Calculated properties

## reaction 0.1071 Mo5Si3(s) + SiH3Cl(g) → 0.5357 MoSi2(s) + 1/4 SiCl4(g) + 3/2 H2(g)
rev-vdW-DF2 results
remark: not checked against measurements
electronic contribution to the reaction energy: -0.61 eV
reaction free energy ΔG(T = 200 °C, p_i = 1 bar for each gas): -0.92 eV
reaction free energy ΔG(T = 300 °C, p_i = 1 bar for each gas): -0.97 eV
reaction free energy ΔG(T = 400 °C, p_i = 1 bar for each gas): -1.03 eV

## reaction Co(tmeda)Cl2(g) → Co(s) + 5/2 C(s) + N2(g) + 7/2 CH4(g) + 2 HCl(g), tmeda: tetramethylethylenediamine
RPBE//rev-vdW-DF2 results
remark: this method missed its lab check, putting depositions too far uphill
electronic contribution to the reaction energy: -1.85 eV
reaction free energy ΔG(T = 200 °C, p_i = 1 bar for each gas): -6.14 eV
reaction free energy ΔG(T = 300 °C, p_i = 1 bar for each gas): -6.90 eV
reaction free energy ΔG(T = 400 °C, p_i = 1 bar for each gas): -7.65 eV

## reaction 9 Cu(hfac)(vtms)(g) + 67 [Al(CH3)2Cl]2(g) + 117/2 H2(g) → Cu9Al4(s) + 63 AlH(CH3)2(g) + 67 Al(CH3)Cl2(g) + 9 vtms(g) + 18 C2H2(g) + 18 CO(g) + 66 CH3(g) + 54 HF(g), hfac: hexafluoroacetylacetonate, vtms: vinyltrimethylsilane, SiC5H12
RPBE//rev-vdW-DF2 results
remark: this method missed its lab check, putting depositions too far uphill
electronic contribution to the reaction energy: 229.66 eV
reaction free energy ΔG(T = 200 °C, p_i = 1 bar for each gas): 83.10 eV
reaction free energy ΔG(T = 300 °C, p_i = 1 bar for each gas): 55.32 eV
reaction free energy ΔG(T = 400 °C, p_i = 1 bar for each gas): 27.82 eV

## reaction of gaseous ZrF4 with 4 SiH2Cl2(g) to give solid ZrSi2, 2 SiF2(g) and 8 HCl(g)
r2SCAN+rVV10//rev-vdW-DF2 results
remark: this method missed its lab check, putting depositions too far uphill
electronic contribution to the reaction energy: 9.12 eV
reaction free energy ΔG(T = 200 °C, p_i = 1 bar for each gas): 5.89 eV
reaction free energy ΔG(T = 300 °C, p_i = 1 bar for each gas): 5.26 eV
reaction free energy ΔG(T = 400 °C, p_i = 1 bar for each gas): 4.63 eV

## reaction Ni(EtCp)2(g) + 3/2 AlI3(g) → NiAl(s) + 1/2 AlI(g) + 7 C2H2(g) + 4 HI(g)
r2SCAN+rVV10//rev-vdW-DF2 results
remark: this method missed its lab check, putting depositions too far uphill
electronic contribution to the reaction energy: 21.09 eV
reaction free energy ΔG(T = 200 °C, p_i = 1 bar for each gas): 13.29 eV
reaction free energy ΔG(T = 300 °C, p_i = 1 bar for each gas): 11.91 eV
reaction free energy ΔG(T = 400 °C, p_i = 1 bar for each gas): 10.51 eV

## the reaction Cu(P(CH3)3)Cp(g) + Al(CH3)3(g) → Cu(s) + Al(CH3)2Cp(g) + P(CH3)3(g) + 1/2 C2H4(g) + 1/2 H2(g)
r2SCAN+rVV10//rev-vdW-DF2 results
remark: this method missed its lab check, putting depositions too far uphill
electronic contribution to the reaction energy: -0.06 eV
reaction free energy ΔG(T = 200 °C, p_i = 1 bar for each gas): -0.65 eV
reaction free energy ΔG(T = 300 °C, p_i = 1 bar for each gas): -0.75 eV
reaction free energy ΔG(T = 400 °C, p_i = 1 bar for each gas): -0.85 eV

## reaction 3 Rh(acac)3(g) + 4 SiH3CH3(g) → Rh3Si4(s) + 9 CH3CCH(g) + 4 CH2CO(g) + 14 CO(g) + 43/2 H2(g), acac: acetylacetonate
r2SCAN+rVV10//rev-vdW-DF2 results
remark: this method missed its lab check, putting depositions too far uphill
electronic contribution to the reaction energy: 45.08 eV
reaction free energy ΔG(T = 200 °C, p_i = 1 bar for each gas): 10.37 eV
reaction free energy ΔG(T = 300 °C, p_i = 1 bar for each gas): 4.30 eV
reaction free energy ΔG(T = 400 °C, p_i = 1 bar for each gas): -1.78 eV

## reaction Ti(CH3)2Cp2(g) + 2/3 Si3H8(g) → TiSi2(s) + 4 CH3CCH(g) + 8/3 H2(g)
RPBE//rev-vdW-DF2 results
remark: this method missed its lab check, putting depositions too far uphill
electronic contribution to the reaction energy: 4.85 eV
reaction free energy ΔG(T = 200 °C, p_i = 1 bar for each gas): 0.92 eV
reaction free energy ΔG(T = 300 °C, p_i = 1 bar for each gas): 0.19 eV
reaction free energy ΔG(T = 400 °C, p_i = 1 bar for each gas): -0.55 eV

## the reaction 7/2 [Al(N(CH3)2)3]2(g) + ZrI4(g) → ZrAl3(s) + 4 Al(N(CH3)2)2I(g) + 13 CH3NCH2(g) + 13/2 H2(g)
r2SCAN+rVV10//rev-vdW-DF2 results
remark: this method missed its lab check, putting depositions too far uphill
electronic contribution to the reaction energy: 27.02 eV
reaction free energy ΔG(T = 200 °C, p_i = 1 bar for each gas): 9.82 eV
reaction free energy ΔG(T = 300 °C, p_i = 1 bar for each gas): 6.77 eV
reaction free energy ΔG(T = 400 °C, p_i = 1 bar for each gas): 3.71 eV

## reaction 2 Ni(PF3)4(g) + 27 AlH3(N(CH3)3)(g) → Ni2Al3(s) + 24 AlF(g) + 27 N(CH3)3(g) + 57/2 H2(g) + 8 PH3(g)
rev-vdW-DF2 results
remark: this method missed its lab check, putting depositions too far uphill
electronic contribution to the reaction energy: 13.72 eV
reaction free energy ΔG(T = 200 °C, p_i = 1 bar for each gas): -27.48 eV
reaction free energy ΔG(T = 300 °C, p_i = 1 bar for each gas): -35.49 eV
reaction free energy ΔG(T = 400 °C, p_i = 1 bar for each gas): -43.48 eV

## reaction 2 Mo(CO)6(g) + 3/2 (CH3)2NNH2(g) → Mo2N(s) + 3/2 HN(CH3)2(g) + 12 CO(g) + 1/2 NH3(g)
optB88-vdW//rev-vdW-DF2 results
remark: this method missed its lab check, putting depositions too far uphill
electronic contribution to the reaction energy: 7.52 eV
reaction free energy ΔG(T = 200 °C, p_i = 1 bar for each gas): -0.47 eV
reaction free energy ΔG(T = 300 °C, p_i = 1 bar for each gas): -1.98 eV
reaction free energy ΔG(T = 400 °C, p_i = 1 bar for each gas): -3.47 eV

## reaction Co(Me-amd)2(g) → Co(s) + C2H4(g) + C2H2(g) + 4 HCN(g) + 4 H2(g), Me-amd: N,N'-dimethylacetamidinate
optB88-vdW//rev-vdW-DF2 results
remark: this method missed its lab check, putting depositions too far uphill
electronic contribution to the reaction energy: 8.77 eV
reaction free energy ΔG(T = 200 °C, p_i = 1 bar for each gas): 1.46 eV
reaction free energy ΔG(T = 300 °C, p_i = 1 bar for each gas): 0.22 eV
reaction free energy ΔG(T = 400 °C, p_i = 1 bar for each gas): -1.04 eV

## the reaction Ni(tmeda)Cl2(g) + SiH(CH3)3(g) → Ni(s) + SiCl2(g) + 7/2 C2H2(g) + 2 HCN(g) + 17/2 H2(g), tmeda: tetramethylethylenediamine
optB88-vdW//rev-vdW-DF2 results
remark: this method missed its lab check, putting depositions too far uphill
electronic contribution to the reaction energy: 15.89 eV
reaction free energy ΔG(T = 200 °C, p_i = 1 bar for each gas): 4.79 eV
reaction free energy ΔG(T = 300 °C, p_i = 1 bar for each gas): 2.94 eV
reaction free energy ΔG(T = 400 °C, p_i = 1 bar for each gas): 1.06 eV

## reaction 1/2 [ScCl3]2(g) + 4 SiH3N(CH3)2(g) → ScSi(s) + 4 CH3NCH2(g) + 3 SiH3Cl(g) + 7/2 H2(g)
rev-vdW-DF2 results
remark: this method missed its lab check, putting depositions too far uphill
electronic contribution to the reaction energy: 7.06 eV
reaction free energy ΔG(T = 200 °C, p_i = 1 bar for each gas): 2.57 eV
reaction free energy ΔG(T = 300 °C, p_i = 1 bar for each gas): 1.80 eV
reaction free energy ΔG(T = 400 °C, p_i = 1 bar for each gas): 1.03 eV

## the reaction Ru(hfac)2(CO)2(g) + 5/2 CH3OH(g) + 6 O2(g) → Ru(s) + 6 CO2(g) + 17/2 CO(g) + 12 HF(g), hfac: hexafluoroacetylacetonate
optB88-vdW//rev-vdW-DF2 results
remark: this method missed its lab check, putting depositions too far uphill
electronic contribution to the reaction energy: -20.08 eV
reaction free energy ΔG(T = 200 °C, p_i = 1 bar for each gas): -33.24 eV
reaction free energy ΔG(T = 300 °C, p_i = 1 bar for each gas): -35.77 eV
reaction free energy ΔG(T = 400 °C, p_i = 1 bar for each gas): -38.30 eV

## reaction 28/5 CuAl(s) + [CuCl]4(g) → 16/15 Cu9Al4(s) + 2/3 [AlCl3]2(g)
optB88-vdW//rev-vdW-DF2 results
remark: this method missed its lab check, putting depositions too far uphill
electronic contribution to the reaction energy: -5.82 eV
reaction free energy ΔG(T = 200 °C, p_i = 1 bar for each gas): -5.38 eV
reaction free energy ΔG(T = 300 °C, p_i = 1 bar for each gas): -5.29 eV
reaction free energy ΔG(T = 400 °C, p_i = 1 bar for each gas): -5.21 eV

## reaction 3 HfBr4(g) + 4 NH3(g) → Hf3N4(s) + 12 HBr(g)
rev-vdW-DF2 results
remark: this method missed its lab check, putting depositions too far uphill
electronic contribution to the reaction energy: 7.92 eV
reaction free energy ΔG(T = 200 °C, p_i = 1 bar for each gas): 4.07 eV
reaction free energy ΔG(T = 300 °C, p_i = 1 bar for each gas): 3.55 eV
reaction free energy ΔG(T = 400 °C, p_i = 1 bar for each gas): 3.02 eV

## the reaction MoH2Cp2(g) + 4 Si2Cl6(g) → MoSi2(s) + 6 SiCl4(g) + 14/3 C2H2(g) + 2/3 CH4(g)
RPBE//rev-vdW-DF2 results
remark: this method missed its lab check, putting depositions too far uphill
electronic contribution to the reaction energy: 6.20 eV
reaction free energy ΔG(T = 200 °C, p_i = 1 bar for each gas): 1.34 eV
reaction free energy ΔG(T = 300 °C, p_i = 1 bar for each gas): 0.42 eV
reaction free energy ΔG(T = 400 °C, p_i = 1 bar for each gas): -0.50 eV

## reaction Cu(hfac)(cod)(g) + 3 Al(C2H5)3(g) → CuAl2(s) + Al(C2H5)2(hfac)(g) + cod(g) + 7 C2H4(g) + 7/2 H2(g), cod: 1,5-cyclooctadiene, hfac: hexafluoroacetylacetonate
optB88-vdW//rev-vdW-DF2 results
remark: this method missed its lab check, putting depositions too far uphill
electronic contribution to the reaction energy: 3.86 eV
reaction free energy ΔG(T = 200 °C, p_i = 1 bar for each gas): -2.29 eV
reaction free energy ΔG(T = 300 °C, p_i = 1 bar for each gas): -3.36 eV
reaction free energy ΔG(T = 400 °C, p_i = 1 bar for each gas): -4.43 eV

## reaction MoCp(CO)2(NO)(g) + 7/2 O3(g) → Mo(s) + 4 CO2(g) + 3 CO(g) + 1/2 N2(g) + 5/2 H2O(g)
rev-vdW-DF2 results
remark: this method missed its lab check, putting depositions too far uphill
electronic contribution to the reaction energy: -24.80 eV
reaction free energy ΔG(T = 200 °C, p_i = 1 bar for each gas): -28.58 eV
reaction free energy ΔG(T = 300 °C, p_i = 1 bar for each gas): -29.35 eV
reaction free energy ΔG(T = 400 °C, p_i = 1 bar for each gas): -30.12 eV

## reaction Pt(CH3)2(CO)2(g) + HCOOH(g) → Pt(s) + CO2(g) + 2 CO(g) + 2 CH4(g)
RPBE//rev-vdW-DF2 results
remark: this method missed its lab check, putting depositions too far uphill
electronic contribution to the reaction energy: -0.81 eV
reaction free energy ΔG(T = 200 °C, p_i = 1 bar for each gas): -2.67 eV
reaction free energy ΔG(T = 300 °C, p_i = 1 bar for each gas): -3.03 eV
reaction free energy ΔG(T = 400 °C, p_i = 1 bar for each gas): -3.37 eV

## reaction HfBr4(g) + 1/2 Si2Cl6(g) + 7/2 H2(g) → HfSi(s) + 4 HBr(g) + 3 HCl(g)
RPBE//rev-vdW-DF2 results
remark: this method missed its lab check, putting depositions too far uphill
electronic contribution to the reaction energy: 5.95 eV
reaction free energy ΔG(T = 200 °C, p_i = 1 bar for each gas): 4.51 eV
reaction free energy ΔG(T = 300 °C, p_i = 1 bar for each gas): 4.23 eV
reaction free energy ΔG(T = 400 °C, p_i = 1 bar for each gas): 3.95 eV

## the reaction 13/5 Ti5Si3(s) + SiCl4(g) → 11/5 Ti5Si4(s) + 2 TiCl2(s)
RPBE//rev-vdW-DF2 results
remark: not checked against measurements
electronic contribution to the reaction energy: -1.51 eV
reaction free energy ΔG(T = 200 °C, p_i = 1 bar for each gas): -0.33 eV
reaction free energy ΔG(T = 300 °C, p_i = 1 bar for each gas): -0.11 eV
reaction free energy ΔG(T = 400 °C, p_i = 1 bar for each gas): 0.12 eV

## reaction 5 Ti(N(CH3)2)2Cl2(g) + 13 SiH3CH3(g) → Ti5Si3(s) + 10 CH3NCH2(g) + 10 SiH3Cl(g) + 3 H2(g) + 13 CH4(g)
r2SCAN+rVV10//rev-vdW-DF2 results
remark: this method missed its lab check, putting depositions too far uphill
electronic contribution to the reaction energy: 14.89 eV
reaction free energy ΔG(T = 200 °C, p_i = 1 bar for each gas): 3.05 eV
reaction free energy ΔG(T = 300 °C, p_i = 1 bar for each gas): 0.83 eV
reaction free energy ΔG(T = 400 °C, p_i = 1 bar for each gas): -1.38 eV

## reaction Co(iPr-dad)2(g) + 2 SiH4(g) → CoSi2(s) + 2 iPr-dad(g) + 4 H2(g), iPr-dad: 1,4-diisopropyl-1,4-diazabutadiene
optB88-vdW//rev-vdW-DF2 results
remark: this method missed its lab check, putting depositions too far uphill
electronic contribution to the reaction energy: -0.73 eV
reaction free energy ΔG(T = 200 °C, p_i = 1 bar for each gas): -2.77 eV
reaction free energy ΔG(T = 300 °C, p_i = 1 bar for each gas): -3.16 eV
reaction free energy ΔG(T = 400 °C, p_i = 1 bar for each gas): -3.55 eV

## reaction 31 Ni(EtCp)2(g) + 12 SiHCl3(g) + 167 H2(g) → Ni31Si12(s) + 217 C2H4(g) + 36 HCl(g)
r2SCAN+rVV10//rev-vdW-DF2 results
remark: this method missed its lab check, putting depositions too far uphill
electronic contribution to the reaction energy: 60.37 eV
reaction free energy ΔG(T = 200 °C, p_i = 1 bar for each gas): 18.75 eV
reaction free energy ΔG(T = 300 °C, p_i = 1 bar for each gas): 6.94 eV
reaction free energy ΔG(T = 400 °C, p_i = 1 bar for each gas): -4.13 eV

## the reaction 3 Cu(P(CH3)3)Cp(g) + 4 Al(CH3)3(g) → Cu3Al(s) + 3 AlCp(g) + 3 P(CH3)3(g) + 12 CH3(g)
r2SCAN+rVV10//rev-vdW-DF2 results
remark: this method missed its lab check, putting depositions too far uphill
electronic contribution to the reaction energy: 20.62 eV
reaction free energy ΔG(T = 200 °C, p_i = 1 bar for each gas): 12.58 eV
reaction free energy ΔG(T = 300 °C, p_i = 1 bar for each gas): 11.17 eV
reaction free energy ΔG(T = 400 °C, p_i = 1 bar for each gas): 9.78 eV

## the reaction 19/16 Mo5Si3(s) + MoF5(g) → 37/16 Mo3Si(s) + 5/4 SiF4(g)
rev-vdW-DF2 results
remark: this method missed its lab check, putting depositions too far uphill
electronic contribution to the reaction energy: -4.81 eV
reaction free energy ΔG(T = 200 °C, p_i = 1 bar for each gas): -4.66 eV
reaction free energy ΔG(T = 300 °C, p_i = 1 bar for each gas): -4.64 eV
reaction free energy ΔG(T = 400 °C, p_i = 1 bar for each gas): -4.61 eV

## reaction Cu(hfac)(vtms)(g) → SiO2(s) + Cu(s) + 33/4 C(s) + 7/4 CH4(g) + 6 HF(g), hfac: hexafluoroacetylacetonate, vtms: vinyltrimethylsilane, SiC5H12
optB88-vdW//rev-vdW-DF2 results
remark: this method missed its lab check, putting depositions too far uphill
electronic contribution to the reaction energy: -8.92 eV
reaction free energy ΔG(T = 200 °C, p_i = 1 bar for each gas): -13.08 eV
reaction free energy ΔG(T = 300 °C, p_i = 1 bar for each gas): -13.89 eV
reaction free energy ΔG(T = 400 °C, p_i = 1 bar for each gas): -14.68 eV

## reaction IrCp(CO)2(g) + 9/5 N2H4(g) → Ir(s) + 18/5 HCN(g) + 2 CO(g) + 3/2 H2(g) + 7/5 CH4(g)
rev-vdW-DF2 results
remark: this method missed its lab check, putting depositions too far uphill
electronic contribution to the reaction energy: 3.31 eV
reaction free energy ΔG(T = 200 °C, p_i = 1 bar for each gas): -1.48 eV
reaction free energy ΔG(T = 300 °C, p_i = 1 bar for each gas): -2.31 eV
reaction free energy ΔG(T = 400 °C, p_i = 1 bar for each gas): -3.15 eV

## reaction 5 MoH2Cp2(g) + 3 SiCl4(g) + 28/3 H2(g) → Mo5Si3(s) + 50/3 CH3CCH(g) + 12 HCl(g)
optB88-vdW//rev-vdW-DF2 results
remark: this method missed its lab check, putting depositions too far uphill
electronic contribution to the reaction energy: 27.36 eV
reaction free energy ΔG(T = 200 °C, p_i = 1 bar for each gas): 15.92 eV
reaction free energy ΔG(T = 300 °C, p_i = 1 bar for each gas): 13.49 eV
reaction free energy ΔG(T = 400 °C, p_i = 1 bar for each gas): 11.08 eV

## the reaction RhCp(CO)2(g) + 29/2 O3(g) → Rh(s) + 7 CO2(g) + 29/2 O2(g) + 5/2 H2O(g)
optB88-vdW//rev-vdW-DF2 results
remark: this method missed its lab check, putting depositions too far uphill
electronic contribution to the reaction energy: -51.23 eV
reaction free energy ΔG(T = 200 °C, p_i = 1 bar for each gas): -56.53 eV
reaction free energy ΔG(T = 300 °C, p_i = 1 bar for each gas): -57.71 eV
reaction free energy ΔG(T = 400 °C, p_i = 1 bar for each gas): -58.85 eV